compound & symmetry & system & theory & enthalpy of formation [eV per atom] \\
\hline
ordered Ge$_{0.5}$Sn$_{0.25}$Si$_{0.25}$O$_2$ & No. 1 & 1 + 1 superlattice & DFT-PBEsol & -1.87 \\